formula & symmetry & case & theory & remark & magnetic moment per atom [μB/atom] \\
\hline
Al5CoNi2Ru & Pmm2 & under an applied pressure of 4 GPa & DFT-PBEsol & doubtful & 0.2 \\
KFe2BiAs & I4mm & +2.25% biaxial strain in the (100) plane, other dimensions held & DFT (r2SCAN) & - & 0.8 \\